With DFT (r2SCAN), we obtain for the Li7TaO6(0001) surface (R3) a surface energy of 0.63 J/m². Calculations on the LuRuGe(201) surface (Pnma) with DFT (r2SCAN) yield a surface energy of 1.66 J/m².